First-principles data

Li₃ClI₂ (space group Imm2, no. 44), -0.75% biaxial strain in the (001) plane
functional: GGA-PBEsol
remark: without LO-TO splitting
highest zone-center phonon: 364 cm⁻¹

Al₂Co₂Ti (space group I4/mmm, no. 139), at 6 GPa
functional: GGA-PBEsol
remark: without LO-TO splitting
highest zone-center phonon: 350 cm⁻¹

In2S (space group C2/m)
functional: PET-OMat-S (machine-learned potential)
remark: without LO-TO splitting
highest zone-center phonon: 197 cm⁻¹

Hf4ZrS9Te (space group P3m1)
functional: rVV10
remark: without LO-TO splitting
highest zone-center phonon: 329 cm⁻¹

Hg₂PbTeSSe (space group P2₁, no. 4), on the lattice of CdHg2TeSSe
functional: PET-MAD-S 1.6 (machine-learned potential)
remark: without LO-TO splitting
highest zone-center phonon: 315 cm⁻¹

Mo2RuIr5Al4 (space group I4/mmm)
functional: PET-MAD-S 1.6 (machine-learned potential)
remark: without LO-TO splitting
highest zone-center phonon: 389 cm⁻¹

Pt2CuZn (space group Cmmm)
functional: HSE06
remark: without LO-TO splitting
highest zone-center phonon: 227 cm⁻¹

D022-GaMn₃ (space group I4/mmm, no. 139)
functional: PET-OMat-S (machine-learned potential)
remark: without LO-TO splitting
highest zone-center phonon: 269 cm⁻¹